Computed values

r2SCAN run on rhombohedral LaAlO3 [R-3c], Mg on Al's site next to interstitial H, charge -2 (remark: such values missed their lab check, which had only other elements) finished: average change in lanthanum 3d binding energy from its perfect-crystal value for 2 atoms 2.5 Å from the defect center (initial-state approximation) = -0.82 eV, initial-state shift in Al 2p core-electron binding energy (ΔCEBE) from its perfect-crystal value, for a single atom 3.1 Å from the defect center = -0.34 eV, initial-state shift in Al 2p core-electron binding energy (ΔCEBE) from its perfect-crystal value, for a single atom 3.2 Å from the defect center = -0.35 eV, average change in lanthanum 3d binding energy from its perfect-crystal value for 2 atoms 3.5 Å from the defect center (initial-state approximation) = -0.61 eV, initial-state shift in Al 2p core-electron binding energy (ΔCEBE) from its perfect-crystal value, for a single atom 4.2 Å from the defect center = -0.08 eV
r2SCAN run on hexagonal lanthanum sesquioxide, complex of an oxygen self-interstitial and hafnium on the lanthanum site (O_i–Hf_La), +1 charge state, on the 6-fold coordinated O site (O–La = 2.73 Å) (remark: such values missed their lab check, which had only other elements) finished: average change in lanthanum 3d binding energy from its perfect-crystal value for 2 atoms 3.1 Å from the defect center (initial-state approximation) = 0.12 eV, initial-state shift in La 3d core-electron binding energy (ΔCEBE) from its perfect-crystal value, for a single atom 3.4 Å from the defect center = 0.23 eV, initial-state shift in La 3d core-electron binding energy (ΔCEBE) from its perfect-crystal value, for a single atom 3.7 Å from the defect center = -0.04 eV, initial-state shift in La 3d core-electron binding energy (ΔCEBE) from its perfect-crystal value, for a single atom 4.5 Å from the defect center = 0.26 eV